DFT results

Compound; Space group; System; Theory; Computed band gap [eV]
InTaAs2I2; Pm; at 1 GPa; HSEsol; 0.33